SiI₃N(C(CH₃)(NCH₃))(CH₃) on the Ni/Si-terminated (010) surface of NiSi (axes b < a < c) by rev-vdW-DF2 (remark: a lower, chelated state may have been missed) → shortest N–Si bond length between adsorbate and surface 1.76 Å, shortest C–Si bond length between adsorbate and surface 2.03 Å, shortest I–Ni bond length between adsorbate and surface 2.63 Å, longest C-N bond length in the adsorbate 1.54 Å, intra-adsorbate C–C bond length 1.53 Å, N-Si bond length of the adsorbed species 1.72 Å